Computed values

[r²SCAN] a-InGaZnO₄ obtained at a quenching rate of 270 K ps⁻¹, O atom (bonded to 1 In, 1 Ga and 1 Zn; 4.00 Å from the defect) at interstitial H (charge +1; as a hydroxyl; nearest metals Ga at 2.3 Å, Zn at 2.5 Å, Zn at 2.7 Å, In at 2.8 Å and In at 3.5 Å) (remark: such values missed their lab check; a learned potential made the glass; includes a lasting rearrangement of the glass): ¹⁷O QCC (C_Q) = 5.95 MHz, asymmetry parameter η of the electric field gradient tensor = 0.34
[RPBE//r2SCAN+rVV10] otherwise H-covered 4H-SiC(000-1) with bilayer steps, reaction C3H8(g) → CH(CH3)2* + H* (dissociative adsorption; CH(CH3)2 goes to the Si atom and H to the C atom) at an atom of a step's edge and the lower terrace's nearest (bare Si and bare C), 2.62 nm² cell (remark: r2SCAN+rVV10 missed its lab check on barriers): surface reaction barrier from the adsorbed reactant, E_act = 1.07 eV, saddle-point energy relative to the separated reactants = 1.25 eV, backward reaction barrier = 2.83 eV, energetic span δE, max(Ej − Ei) with state j after state i = 1.25 eV